Calculated properties

| Crystal | Theory | Nearest surface Ru distance from adsorbate C [Å] | Nearest surface Ru distance from adsorbate O [Å] | C–C bond length in the adsorbate [Å] | C–H bond length in the adsorbate [Å] | C–O bond length in the adsorbate [Å] |
|---|---|---|---|---|---|---|
| CCHO adsorbed on the Ru(10-11) surface | rev-vdW-DF2 | 2.09 | 2.13 | 1.44 | 1.10 | 1.40 |